compound & case & functional & remark & result \\
\hline
elementary step SiH(CH$_{3}$)$_{3}$* ⟶ Si(CH$_{3}$)$_{3}$* + H* on a Ru(0001) surface precovered with hexafluoroacetylacetonate at 1.3 nm⁻² & 1.59 nm² cell, hfac: hexafluoroacetylacetonate & RPBE//rev-vdW-DF2 & an adsorbed state may be short-lived; it may split as it lands; no saddle was found on the path; the reactant is unbound in this method, so this means little; the top lies below the separated reactants or products & forward barrier on the proposed reaction coordinate, measured from the adsorbed reactant -0.05 eV \\
reaction Al(Me-amd)(CH3)2* → Al(Me-amd)(CH3)* + CH3* on Al-terminated θ-CuAl2(001) & Me-amd: N,N'-dimethylacetamidinate & RPBE//rev-vdW-DF2 & the barrier may be far too high, as the top wasn't joined to the reactant; no saddle, as the path falls straight to the products & forward barrier on the proposed reaction coordinate, measured from the adsorbed reactant 0.82 eV; apparent barrier along the proposed path, referenced to the gas-phase reactant 0.82 eV \\
fragmentation of surface-bound Al(CH$_{3}$)$_{2}$Cl into Al(CH$_{3}$)Cl and CH$_{3}$ adsorbates on Al-terminated Al$_{3}$Ta(110) after preadsorption of 17.9 × 10¹⁴ Ta atoms/cm² & cell cross-section 1.4 nm^2 & r2SCAN+rVV10//rev-vdW-DF2 & the same calculation in rev-vdW-DF2 missed its lab check on clean surfaces' barriers; a bond is so stretched that an adsorbate may be little more than its pieces; an adsorbed state may be short-lived; it may split as it lands; no saddle, as the path falls straight to the products; further bonds break past the saddle & forward barrier on the proposed reaction coordinate, measured from the adsorbed reactant 0.03 eV \\
reaction Sc(cyclo[CCHCHCHCH])(Cp)* → Sc(Cp)* + cyclo[CCHCHCHCH]* on Sc/Si-terminated ScSi(010) (axes c < a < b) & - & optB88-vdW//rev-vdW-DF2 & the same calculation in rev-vdW-DF2 missed its lab check; a much lower path may exist; no saddle, and the path may rise further & forward barrier on the proposed reaction coordinate, measured from the adsorbed reactant 2.23 eV \\